First-principles data

r2SCAN predicts that PuGa2 (space group P6/mmm) has a NN Ga–Ga separation of 2.61 Å and a shortest Pu–Ga bond length of 3.13 Å.

r²SCAN+U predicts that a (211)-oriented cubic perovskite rubidium manganese trichloride surface (a half-occupied layer of Cl termination above RbMnCl) has a Δz of surface Cl (positive away from the slab center) of 0.50 Å.

HSE06 predicts that a (010)-oriented BaZnGeSe4 surface (space group No. 40) (a half-occupied layer of Ba termination above Se, from the bulk band edges) has an E_vac − E_CBM of 2.08 eV.

r2SCAN gives a (100)-oriented ZrMoN2 surface (space group No. 62) (Zr termination above N, N and Mo) an average surface stress (fxx + fyy)/2 (positive in tension) of 1.3 N/m.

r2SCAN predicts that a (010)-oriented ordered Ba0.5Sr0.5O2 surface (space group No. 12) (BaSrO4 termination above BaSrO4) has a surface formation energy of 0.51 J m-2.

HSE06 gives a (11-20)-oriented La3FeSiS7 surface (space group No. 173) (a half-occupied layer of Fe2Si2S2 termination above 2 S, from the bulk band edges) an ionisation energy of 4.57 eV.

r²SCAN with HSE06 band edges predicts that an aluminum substitutional on germanium (Al_Ge) in quartz-type germanium dioxide has a FWHM at room temperature of the luminescence from electron capture by a centre of charge 0 of 0.70 eV.

HSE06 predicts that a selenium-site vacancy (V_Se) in ZnBe2Se3 (space group No. 9) (at (0.14, 0.1, 0.39), Wyckoff 4a) (remark: further charges may be stable) has a transition level (0/2+) above Ev of 1.33 eV, a transition level (0/2+) below Ec of 2.20 eV, a transition level (2-/0) above Ev of 2.93 eV and a transition level (2-/0) below Ec of 0.60 eV.

r²SCAN with HSE06 band edges predicts that a molybdenum substitutional on arsenic (Mo_As) in enargite Cu3AsS4 (under the most favorable growth conditions for the defect) (remark: further charges may be stable) has a formation energy (EF = Eg/2) of 0.56 eV.

r²SCAN with HSE06 band edges gives a cadmium substitutional on silver (Cd_Ag) in silver sulfite (space group No. 14) (4e site (0.37, 0.11, 0.56)) a PL band width W(300 K) for hole capture by the 0 state of 0.49 eV.

HSE06 gives a magnesium substitutional on scandium (Mg_Sc) in scheelite-type scandium vanadate a transition level (-/+) above Ev of 1.05 eV and a transition level (-/+) below Ec of 2.93 eV.

r2SCAN gives a (001)-oriented alpha-gadolinium pyrosilicate surface (O termination above O and O) a surface formation energy of 1.07 J m-2.